Computed values

Task: estimate the r2SCAN-D4//ωB97X-D3(BJ) result for the reaction GeOBr(g) + e⁻ → GeO⁻(g) + Br(g) (remark: not checked against measurements).
Answer: thermochemical threshold at 0 K 0.83 eV

Q: What does ωB97M-V//ωB97X-D3(BJ) give for the gas-phase dissociative electron attachment e⁻ + InH2(SiMe3) → InH(SiMe3)⁻ + H (remark: not checked against measurements)?
A: The thermochemical threshold at 0 K is 1.60 eV.

Q: What does r2SCAN-D4//ωB97X-D3(BJ) give for the gas-phase ion-pair formation e⁻ + AlMe2Ph → AlMe2⁺ + Ph⁻ + e⁻ (remark: not checked against measurements)?
A: The thermochemical threshold at 0 K is 9.12 eV.

Q: What does PBE0-D3(BJ)//ωB97X-D3(BJ) give for the gas-phase dissociative ionization e⁻ + GaF3(OMe2) → GaF3⁺ + Me2O + 2 e⁻ (remark: not checked against measurements)?
A: The thermochemical threshold at 0 K is 14.88 eV.